Simulation summary

Au2ZnGa3 (102) (P4/nmm, no. 129) by r2SCAN -> surface formation energy 0.73 J/m²
CuAu-I-type platinum manganese (112) by r2SCAN -> work function 4.41 eV